A Ga atom (with a share of the trapped electrons; neighbours O at 1.84, 1.87 and 1.90 Å; nearest metal In at 2.61 Å; 1.88 Å from the defect) at an O vacancy (charge 0; the missing O was bonded to 2 In and 1 Ga; nearest metals In at 1.5 Å, Ga at 1.9 Å, Zn at 3.0 Å, In at 3.1 Å and Ga at 3.4 Å) in underdense amorphous InGaZnO₄ of density 4.75 g/cm³ was studied in HSE06 on r2SCAN geometries (remark: such values missed their lab check; a learned potential made the glass; includes a lasting rearrangement of the glass), where its quadrupole coupling C_Q of ⁷¹Ga equals 10.3 MHz and its field-gradient asymmetry η equals 0.73.